Simulation summary

Within r2SCAN-D4//PBE0-D3(BJ), the gas-phase reaction SiHCl3 → SiCl2 + HCl (remark: not checked against measurements) is found to have an enthalpy of activation, ΔH‡, at T = 298 K for one step of 266.7 kJ mol⁻¹.